Simulation summary

formula; symmetry; case; theory; remark; result
NbNiGe; I4/mmm, no. 139; (001) surface plane, 12.9 Å film; GGA-PBEsol; -; density of states within about 0.2 eV of the Fermi level 0.822 states/eV per atom
Y5Te; -; (110) thin film, about 13 Å thick, with La for the outermost Y; r2SCAN meta-GGA; -; density of states within about 0.2 eV of the Fermi level 1.332 states/eV per atom
Ti2Ni; I4/mmm; (110) surface, 12.6 Å film; HSE06 hybrid DFT; -; density of states within about 0.2 eV of the Fermi level 0.542 states/eV per atom
BaAu3Si; R3m; (11-20) surface, 6.8 Å film; DFT-LDA; doubtful: the cells may differ in a second way, such as a distortion that only some of them made, so their differences needn't come from the stated change; density of states within about 0.2 eV of the Fermi level 0.636 states/eV per atom
Y3Rh2Sn; -; (101) thin film, about 10 Å thick (on the ordered crystal's own axes), with Pt for the outermost Rh; HSEsol; -; density of states within about 0.2 eV of the Fermi level 0.463 states/eV per atom
WRu2Ga; P4/mmm, no. 123; (110) surface plane, 8.4 Å film; WC; -; density of states within about 0.2 eV of the Fermi level 0.752 states/eV per atom
Ag2Cu4Al; R3m; (11-20) surface, 6.8 Å film; rVV10; doubtful; density of states within about 0.2 eV of the Fermi level 0.193 states/eV per atom
V2IrC; R3m, no. 160; (11-20) surface plane, 7.1 Å film; GGA-PBEsol; -; density of states within about 0.2 eV of the Fermi level 0.901 states/eV per atom
LaIr; P63/mmc; (10-10) surface, 3.8 Å film; TM; -; density of states within about 0.2 eV of the Fermi level 0.846 states/eV per atom
Co2NiAl3; P4/mmm, no. 123; -; EV93; -; density of states within about 0.2 eV of the Fermi level 0.599 states/eV per atom
Pd3Se2; R32, no. 155; (0001) surface plane, 10.4 Å film; HSE06 hybrid DFT; -; density of states within about 0.2 eV of the Fermi level 0.536 states/eV per atom
WFe2Ni; I-4m2; (100) surface, 7.2 Å film; GGA-PBEsol; -; "density of states within about 0.2 eV of the Fermi level 1.183 states/eV per atom; spin polarisation near the Fermi level -22.63 %; largest spin moment on one atom 2.624 μB"